| Formula | System | Functional | Remark | ΔBE(Hf 4f7/2) vs. the substrate peak [eV] |
|---|---|---|---|---|
| clean (001) face of HfO$_2$ in the monoclinic phase | surface Hf atom (bonded to 6 O, and to F of the adsorbate; 1.1 Å below the adsorbate-free surface's top heavy atom; Hf-O 1.92 to 2.62 Å, Hf-adsorbate F 2.31 Å) beside reacted hexafluorobutadiene (split into C4F4 (on Hf and O) and 2 × F (on Hf)), coverage 0.95 per nm² | HSE06 ΔSCF on r²SCAN+rVV10 geometries | its lab check passed, but had no case like this; the surface is metastable, as it has a lower form; other products may be lower; less sure for a transition metal in a compound | 0.22 |